Calculated properties

We ran MACE-MPA-0 (machine-learned potential) on In4GaP5 (space group Imm2) (-3.6% uniaxial strain along [001]) and found that its volume per atom is 25.3 A^3/atom.

When BaSrRuSnO6 (space group I-4) is calculated with GGA-PBEsol, the net magnetic moment μ is 0.20 μ_B/atom.